sinoite (Si$_2$N$_2$O), aluminum–nitrogen complex (AlSi–NO), charge 0, spin 1, about C1 symmetry by DD-PBE0 on HSE06 geometries → net spin on all the Al atoms -0.01 electrons, net spin on all the N atoms 1.99 electrons, net spin on all the O atoms 0.01 electrons, net spin on all the Si atoms 0.01 electrons